Task: estimate the HISS result for V_O with added F near the a-Hf0.5Zr0.5O2/a-SiO2 interface (0.3 Å deep in a-Hf0.5Zr0.5O2, measured from interface 1) (remark: one site in one model; includes a wider rearrangement of the stack; its depth differs with its charge; the same calculation in HSE06 missed its lab check).
Answer: E(+1/-1) − EV, with EV of amorphous Hf0.5Zr0.5O2 4.61 eV